According to rVV10, PtNa2I6 [R-3, no. 148] (-1.5% uniaxial strain parallel to [11-20]) has a cell volume per atom of 34.8 A^3/atom.
At the DFT-r2SCAN level, CuNb2Sb3 [P-4m2] (-0.75% uniaxial strain along [001]) shows a cell volume per atom of 19.8 A^3/atom.